1. β-Si$_3$N$_4$ (P6$_3$/m), Pt on the Si site (PtSi), charge -3, spin 1/2, about C1 symmetry, nucleus: Pt with 4 N at 2.00 to 2.28 Å and 1 Si at 2.30 Å, part of the defect and with the most spin: PBEsol on HSE06 geometries (remark: transition-metal guests' couplings missed their lab check; the orbital term is left out, and may be large) ¹⁹⁵Pt dipolar hyperfine constant A$_{dip}$ (A$_∥$ = A$_{iso}$ + 2A_dip) 255 MHz